Simulation summary

[HSE06] Cu₂Ag₃ [I4/mmm, tetragonal], nickel on the copper site (NiCu), sublattice concentration 1/10 (remark: doubtful: it includes the strain energy of another functional's geometry): substitutional energy = 0.4 eV
[PBEsol] rhombohedral TaBiBa₂O₆, sodium on the bismuth site (NaBi), sublattice concentration 1/4 (remark: doubtful): substitutional energy = 0.6 eV